Bi$_{3}$Cd$_{2}$MnS$_{6}$ in C2/m, monoclinic by PBEsol (remark: not the ground state) => volume 24 Å³/atom
LaSi$_{2}$Zn in P2$_{1}$/m, monoclinic, +0.75% [100] uniaxial strain by r²SCAN => volume 20 Å³/atom
CoN in F-43m, cubic, (110)-plane biaxial strain: -1% by r²SCAN => volume 9 Å³/atom
PbRh$_{2}$Sn$_{3}$ in Fmm2, orthorhombic by PBEsol => volume 20 Å³/atom
Cu$_{4}$IrNi$_{3}$ in Cmm2, orthorhombic by PBEsol => volume 11 Å³/atom
AgAlSTe in I2$_{1}$2$_{1}$2$_{1}$, orthorhombic by PBEsol => volume 25 Å³/atom
Al$_{4}$Cr$_{3}$Ni in P4/mmm, tetragonal by r²SCAN => volume 13 Å³/atom
BrIKRb in P4/mmm, tetragonal, (110)-plane biaxial strain: -0.8% by PBEsol => volume 41 Å³/atom